Computed values

When In3Al3Fe4Mn2 (I4/mmm, tetragonal) is calculated with DFT-PBEsol, the bulk modulus is 99 GPa.
We ran DFT (LDA) on Al2AuAgO4 (P-6m2, hexagonal) (+1% uniaxial strain along [0001]) and found that its calculated smallest direct gap is 1.859 eV.
We ran DFT-HSE06 on CuNi4Zr (F-43m, cubic) and found that its calculated band gap is 0.00 eV.
We ran r2SCAN+SOC on TiMo3C2Ge2 (P3m1, trigonal) (on the lattice of Nb3TiC2Ge2) (remark: doubtful) and found that its density of states within about 0.2 eV of the Fermi level is 0.435 states/eV per atom.
When In4LaCa (Imm2, orthorhombic) is calculated with WC, the density of states within about 0.2 eV of the Fermi level is 0.570 states/eV per atom.
We ran r2SCAN+rVV10 on ZnMgBa6O8 (R32, rhombohedral) and found that its energy of formation is -2.66 eV/atom.
We ran DFT-PBEsol on In2AlGaTe4 (I-42m) and found that its density of states within about 0.2 eV of the Fermi level is 0.145 states/eV per atom.
When SnAlHf4C2 (P-6m2, hexagonal) is calculated with DFT-r2SCAN, the volume is 16.9 Å³/atom.
When Cu2ZrSc (P4mm, tetragonal) is calculated with r2SCAN+SOC, the volume is 17.2 Å³/atom.
We ran HSE06+D3 on IBr3 (P-1, triclinic) (at 2 GPa) and found that its lattice constant a is 5.500 Å, its lattice constant b is 5.908 Å, its lattice constant c is 8.487 Å, its density is 4.811 g/cm³, its mean distance to the nearest neighbour is 2.593 Å and its shortest distance from Br to its first shell of neighbours is 2.503 Å.
We ran DFT (LDA) on LaSrPSe (R3m, rhombohedral) and found that its mean electron mass is 0.37 m_e.
We ran DFT (LDA) on Mg3CdSe4 (R-3m) and found that its volume is 20.7 Å³/atom.
When Au3Cu (I4/mmm) (-1.2% biaxial strain in the (100) plane) is calculated with DFT-PBEsol, the density of states within about 0.2 eV of the Fermi level is 0.284 states/eV per atom, the mean Fermi velocity is 11.00 10⁵ m/s, the energy relative to the unstrained cell is 0.542 meV/atom and the mean in-plane stress, positive in tension is -0.819 GPa.
When WPtBaO6 (P312, trigonal) is calculated with DFT-HSE06, the calculated band gap is 3.33 eV.
We ran HSE03 on BaMgAu2 (R-3m) and found that its bulk modulus is 43 GPa.
We ran r2SCAN+D3(BJ) on CuAgPd (P3m1, trigonal) and found that its density of states within about 0.2 eV of the Fermi level is 0.368 states/eV per atom, its mean Fermi velocity is 7.971 10⁵ m/s, its Drude plasma energy (mean over directions) is 6.828 eV, its Drude plasma energy (in the basal plane) is 7.020 eV, its Drude plasma energy (along c) is 6.426 eV and its resistivity times mean free path, ρλ (mean over directions) is 9.252 10⁻¹⁶ Ω m².
When CsBeSb (P-6m2) is calculated with AM05 (remark: doubtful), the mean electron mass is 0.37 m_e.
We ran DFT-PBEsol on TiTlAuAg2Te4 (P-42m, tetragonal) (remark: without LO-TO splitting) and found that its top optical phonon is 268 cm-1.
When ZrGe2O6 (P-31m, trigonal) is calculated with DFT-PBEsol (remark: without LO-TO splitting), the top optical phonon is 744 cm-1.
When CsBC (P-6m2, hexagonal) is calculated with DFT (LDA) (remark: without LO-TO splitting), the top optical phonon is 780 cm-1.
When Pt2CdZnMg2O8 (Imm2, orthorhombic) (+0.5% uniaxial strain along [010]) is calculated with mBJ, the calculated band gap is 2.37 eV.
When MgLi2H4 (I4/mmm, tetragonal) is calculated with TASK, the calculated smallest direct gap is 6.036 eV.
We ran r2SCAN+D3(BJ)-ATM on Li6NO5I (F-43m, cubic) and found that its lowest optical phonon at the zone centre (negative if imaginary) is 140.3 cm⁻¹, its mean electronic relative permittivity is 3.037, its long-wavelength refractive index (mean over directions) is 1.743 and its birefringence (extraordinary less ordinary index) is 0.000.
When Pt3B (P6322, hexagonal) is calculated with optB88-vdW, the calculated band gap is 0.00 eV.
We ran DFT-PBEsol on Na2HgSe2 (I4/mmm) (+1.6% biaxial strain in the (001) plane) and found that its energy relative to the unstrained cell is 2.236 meV/atom and its mean in-plane stress, positive in tension is 0.739 GPa.
When TiZrSr2O6 (C2/m, monoclinic) (-1.6% biaxial strain in the (001) plane) is calculated with DFT-PBEsol, the energy relative to the unstrained cell is 6.184 meV/atom and the mean in-plane stress, positive in tension is -4.931 GPa.
When PtRhMo2 (Pmmm, orthorhombic) is calculated with BEEF-vdW, the lowest optical phonon at the zone centre (negative if imaginary) is 107.2 cm⁻¹.
We ran DFT-r2SCAN on Ga2In3Sb5 (I-4m2, tetragonal) and found that its lowest optical phonon at the zone centre (negative if imaginary) is 36.58 cm⁻¹, its mean lattice thermal conductivity at 300 K is 11.55 W/(m K), its lattice thermal conductivity across the c axis at 300 K is 13.01 W/(m K) and its mean lattice thermal conductivity at 300 K with a single isotope of each element is 11.65 W/(m K).
When Ti2CuAs3 (P-4m2, tetragonal) is calculated with WC, the volume is 15.8 Å³/atom.
We ran DFT-PBEsol on Cu7Ir (P4/mmm, tetragonal) and found that its phonon-limited resistivity at 300 K is 6.8 μΩ cm.
We ran DFT-HSE06 on Zn2SnS4 (I-42m) and found that its highest zone-centre vibration of the computed cell is 357.4 cm⁻¹.
When GaNa4Cl5 (C2/m, monoclinic) is calculated with DFT-PBEsol, the hole mass (harmonic mean over directions) is 2.104 m_e, the shear modulus (Hill average) is 13.12 GPa, the Young's modulus (Hill average) is 33.64 GPa, the highest zone-centre vibration of the computed cell is 199.1 cm⁻¹, the Poisson's ratio (Hill average) is 0.282 and the longitudinal speed of sound in a polycrystal is 4.193 km/s.